Computed values

Formula; System; Theory; Remark; Change in initial-state Si 2p binding energy caused by the defect at one atom 0.8 Å from its centre [eV]; Defect-induced initial-state Si 2p binding-energy shift averaged over 2 atoms 2.7 Å from the defect center [eV]; Change in initial-state Si 2p binding energy caused by the defect at one atom 2.9 Å from its centre [eV]; Change in initial-state O 1s binding energy caused by the defect at one atom 3.0 Å from its centre [eV]; Defect-induced chemical shift of the oxygen 1s binding energy (initial state, one atom, lower-valued of 2 environments at 3.2 Å from the defect centre) [eV]; Defect-induced ΔEB(O 1s) (initial state, one atom 3.2 Å from the defect center, higher of 2 distinct values there) [eV]
SiO2 on (001) silicon (model 3); "Si dangling bond (backed by three Si) with added F (charge 0; 0.1 Å into the Si from the interface; nearest its centre are F at 0.8 Å, Si at 0.8 Å and Si at 2.7 Å) in a stack"; PBEsol on HSE06 geometries; "atoms' shifts narrowly missed their lab check; one small model of the interface"; 0.86; -0.03; 0.01; -0.04; -0.19; 0.01